When P substituting for C in Si3C (space group R-3m) (1 in 8) is calculated with r2SCAN, the DOS within ~0.4 eV of EF is 0.154 states/eV per atom.

When neutral antisite W on the Hf sublattice (site 1 of 2) in Hf2 N6 Nb3 W1 (space group P3m1) (48-atom cell) is calculated with PBE, the DOS within ~0.4 eV of EF is 0.324 states/eV per atom.